Computed values

r2SCAN with a full core hole predicts that an O atom (of a hydroxyl; neighbours Zn at 2.04 Å (which has 4 O), Zn at 2.09 Å (5 O), In at 2.15 Å (6 O); H at 0.987 Å; 0.99 Å from the defect) at interstitial H (charge +1; as a hydroxyl; nearest metals Zn at 2.4 Å, Zn at 2.5 Å, Zn at 2.6 Å, In at 2.7 Å and Zn at 2.9 Å) in InGaZnO<sub>4</sub> with an amorphous structure (1 eV broadening applied, energy calibrant: measured ZnO peak) (remark: not checked against measurements; a learned potential made the glass; includes a lasting rearrangement of the glass) has an O K-edge σ<sub>abs</sub> at peak 1 of 2 of 1.46 Mb and a maximum cross-section σ<sub>max</sub> of O K-edge absorption peak 2 of 2 of 1.05 Mb.